DFT results

Ti2AgLi3Cs4Te8 (C2, No. 5), +2% biaxial strain in the (001) plane
functional: r²SCAN
mean electron effective mass: 2.01 electron masses